DFT results

a-C:H (36 at.% H, C96H54), reaction C=C + NH3 → C(NH2)-CH of one molecule with one C=C bond, at one 1.35 Å bond picked as typical, with the attacked C bonded to 3 C, and the double bond's other C to 1 H and 2 C at angles of 120° and 124° to the bond, in the product
functional: r²SCAN+rVV10
remark: the glass is a bond-switching model
Bader charge of the attacked C: 0.37 e
Bader charge of the double bond's other C: 0.05 e
Bader charge of the molecule's N: -1.14 e
Bader charge of the transferred H: 0.00 e